When the elementary step SiH2Cl2* + * → SiH2Cl* + Cl* on tetragonal WSi2(112) with Si termination is calculated with rev-vdW-DF2 (remark: not checked against measurements), the ΔE of reaction with adsorbates at infinite separation is -1.27 eV.
When AlH2* → AlH* + H* on the Al-terminated Al3Ta(110) surface is calculated with optB88-vdW//rev-vdW-DF2 (remark: this method puts whole depositions too far uphill), the ΔE of reaction with adsorbates at infinite separation is 0.63 eV.
When the dissociation of adsorbed SiSiSi into adsorbed Si2 and Si on Rh(111) is calculated with optB88-vdW//rev-vdW-DF2 (remark: not checked against measurements; an adsorbate's atoms are at most weakly bonded to each other), the ΔE of reaction with adsorbates at infinite separation is -0.14 eV.
When the dissociation of adsorbed SiHCl2 into adsorbed SiHCl and Cl on Cu(111) is calculated with optB88-vdW//rev-vdW-DF2 (remark: not checked against measurements), the ΔE of reaction with adsorbates at infinite separation is 0.03 eV.
When the reaction Si-O + H2O → Si-OH + H-O of one molecule with one Si-O bond in amorphous SiOₓ with x = 1.5 (modelled as Si44O66) (at one 1.65 Å bond picked for a low transition state, with the attacked Si bonded to 3 O and 1 Si, and the leaving O to 2 Si at an angle of 121° to the bond) is calculated with PBE0-D3(BJ) on r²SCAN+rVV10 geometries (remark: the same calculation in r2SCAN+rVV10 missed its lab check on reaction energies; the glass is a bond-switching model), the energy change on reaction, starting from the free gas and the gas-free glass (negative when favoured) is -0.17 eV.
We ran HSE06-D3(BJ)//r²SCAN+rVV10 on the reaction O-H* + Ru(EtCp)2 → O-Ru(EtCp)* + EtCpH (Ru(EtCp)2 = bis(ethylcyclopentadienyl)ruthenium) at a full inhibitor layer of butylphosphonic acid (bound by BuPO3H2 + OH* → PC4H10O3* + H2O; 1.4 per nm²), less one molecule per cell, on amorphous WO3 with 4.1 OH per nm² (a model of tungsten's native oxide) (1.46 nm² cell) (remark: not checked against measurements; one patch of a glass that a learned potential made; the separated products may be too high) and found that its net reaction energy with reactants and products at infinite separation is 0.80 eV.
When the reaction O-H* + PH3 → O-PH2* + H2 on amorphous Si2N2O slab bearing NH2 (1.7 nm⁻²), OH (3.4 nm⁻²) and NH (3.4 nm⁻²) (1.18 nm² supercell) is calculated with r²SCAN+rVV10 (remark: not checked against measurements; its edge-sharing tetrahedra may be unusually reactive; one patch of a glass that a learned potential made; the slab has a lower form), the net reaction energy with reactants and products at infinite separation is 0.17 eV.
When the conversion of adsorbed Ni(tmeda)Cl2 and adsorbed AlH2 to adsorbed Ni(tmeda)Cl and adsorbed AlH2Cl on the Al/Ni termination of NiAl(110) (tmeda: tetramethylethylenediamine) is calculated with r²SCAN+rVV10//rev-vdW-DF2 (remark: this method puts whole depositions too far uphill), the ΔE of reaction with adsorbates at infinite separation is -1.17 eV.
When the dissociation of adsorbed BH3 into adsorbed BH2 and H on Ir(111) is calculated with r²SCAN+rVV10//rev-vdW-DF2 (remark: not checked against measurements), the ΔE of reaction with adsorbates at infinite separation is -0.03 eV.
We ran optB88-vdW//rev-vdW-DF2 on the surface reaction SiHCl3_ads → SiCl3_ads + H_ads on CoSi2(110), Co/Si termination (remark: not checked against measurements) and found that its ΔE of reaction with adsorbates at infinite separation is -0.74 eV.
When the reaction [C4H9O3P]H* + HfCp(NMe2)3 → [C4H9O3P]Hf(C5H5)(NMe2)2* + HNMe2 (HfCp(NMe2)3 = (cyclopentadienyl)tris(dimethylamido)hafnium) at a full inhibitor layer of butylphosphonic acid (bound by BuPO3H2 + OH* → PC4H10O3* + H2O; 3.4 per nm²), less one molecule per cell, on amorphous SiO2 surface with an OH density of 4.1 nm⁻² (1.45 nm² supercell) is calculated with rev-vdW-DF2//r²SCAN+rVV10 (remark: not checked against measurements; one patch of a glass that a learned potential made; the slab has a lower form), the reaction energy before product desorption, relative to the separated reactants is -1.58 eV and the net reaction energy with reactants and products at infinite separation is -1.07 eV.
We ran rev-vdW-DF2//r²SCAN+rVV10 on the reaction Ru(tmm)(CO)3 → C7H5O3Ru* + H* (by C-H scission; Ru(tmm)(CO)3 = tricarbonyl(trimethylenemethane)ruthenium) at a full inhibitor layer of aniline (bound by aniline → C6H6N* + ½ H2; 2.0 per nm²), less one molecule per cell, on bare Co(0001) surface (1.47 nm² supercell) (remark: not checked against measurements; other bonds change too; the inhibitors move aside, over an unknown barrier) and found that its reaction energy before product desorption, relative to the separated reactants is -3.32 eV.
When the reaction [CH3O]* + Ru(tmm)(CO)3 → [CH3O]Ru(tmm)(CO)2* + CO (Ru(tmm)(CO)3 = tricarbonyl(trimethylenemethane)ruthenium) at a full inhibitor layer of trimethoxy(propyl)silane (bound by Si(nPr)(OMe)3 → SiC5H13O2* + CH3O*; 1.3 per nm²) on clean (001) surface of C54-TiSi2 (1.57 nm² supercell) is calculated with r²SCAN+rVV10 (remark: not checked against measurements; other bonds change too; the by-product is still bonded; the slab has a lower form), the reaction energy from separated reactants to an intermediate with the byproduct still bound is 0.13 eV.
We ran rev-vdW-DF2 on Zn(C2H5)2(a) + MoF6(a) → Zn(C2H5)2F(a) + MoF5(a) on a Mo(110) surface (remark: this method puts whole depositions too far uphill; an adsorbed state has a lower form, perhaps behind a barrier; a bond is so stretched that an adsorbate may be little more than its pieces) and found that its ΔE of reaction with adsorbates at infinite separation is -1.67 eV.
We ran optB88-vdW//r²SCAN+rVV10 on the reaction [C6H5N]H* + HfCpCl3 → [C6H5N]Hf(C5H5)Cl2* + HCl (HfCpCl3 = trichloro(cyclopentadienyl)hafnium) at a full inhibitor layer of aniline (bound by aniline → C6H6N* + ½ H2; 1.9 per nm²) on bare Ru(0001) surface (1.57 nm² supercell) (remark: not checked against measurements; other bonds change too) and found that its net reaction energy with reactants and products at infinite separation is -0.74 eV.
When the etch step *WCl3 + *Cl → WCl4(g) (the W is an adatom, and takes Cl from the terrace) on W(110) with 0.9 Cl per nm² on its terrace (1.13 nm² cell) is calculated with r²SCAN+rVV10 (remark: not checked against measurements; the open-shell product is less sure), the energy change of reaction through to fully separated products is 6.16 eV.